Simulation summary

crystal  system  functional  remark  lowest harmonic frequency in the band [cm-1]  harmonic wavenumber of the highest mode in the band [cm-1]  harmonic frequency (E ⊥ surface) [cm-1]  harmonic wavenumber for an electric field parallel to the surface [cm-1]
α-cristobalite SiO₂(101) with a single-silanol density of 4.9 nm⁻²  band of the antisymmetric C-H stretch of CH3 bonded to N (the higher in wavenumber of 2 such; 6 modes per cell) at the reacting site after the step La-O-H* + Hf(NMe2)4 → La-O-Hf(NMe2)3* + HNMe2 (earlier: LaCp3 binds at O-H and loses Cp as CpH, then H2O replaces the grafted group's Cp with OH, releasing CpH (twice)), cell area 1.6 nm²  r2SCAN+rVV10  such values missed their lab check in r2SCAN+rVV10; other bonds also changed, which the equation doesn't show; the product may have lower forms  3001  3088  3039  3034